When a freestanding sheet of GeTiSe3 in R-3, no. 148 (2L) is calculated with r²SCAN+rVV10, the average nearest-neighbor distance is 2.512 Å, the z_max − z_min of the atomic positions is 9.543 Å and the avg. interlayer spacing is 6.176 Å.
We ran HSE06+D3 on a freestanding sheet of In3Ga3S2Te4 in Cm, no. 8 (3L) and found that its average nearest-neighbor distance is 2.582 Å, its z_max − z_min of the atomic positions is 21.73 Å and its avg. interlayer spacing is 7.873 Å.
We ran r2SCAN on the (110) surface of Sc3Cu2 in P4/mmm (9.1 Å film) and found that its average nearest-neighbor distance is 2.677 Å, its height difference between the highest and lowest nuclei in the film is 7.121 Å and its min. internuclear distance is 2.616 Å.
We ran r2SCAN on the (10-10) surface of CsSnBi in P63mc (4.0 Å film) and found that its average nearest-neighbor distance is 3.205 Å, its height difference between the highest and lowest nuclei in the film is 4.601 Å and its min. internuclear distance is 2.914 Å.